Computed values

We ran r2SCAN+rVV10 on HBr-adsorbed rutile GeO2(110) (surface density 8.4 HBr nm⁻², no preadsorbed species) (1.07 nm² surface cell) (remark: a rebuilt layer, which a real surface needn't reach; from a provisional projection; sensitive to the slab's thickness) and found that its Br-Ge ICOHP (avg.), added Br attached to 1 Ge is -6.25 eV and its ICOBI-derived mean bond order of Br–Ge bonds formed by added Br having 1 Ge in the first coordination shell is 0.92.
We ran r2SCAN+rVV10 on germanium (111), monolayer hydrogen-terminated (one H per top Ge atom), after 4.8 H per nm² are replaced by bromine (1.25 nm² surface cell) (remark: from a provisional projection) and found that its Br-Ge ICOHP (avg.), added Br attached to 1 Ge is -5.65 eV and its ICOBI-derived mean bond order of Br–Ge bonds formed by added Br having 1 Ge in the first coordination shell is 0.91.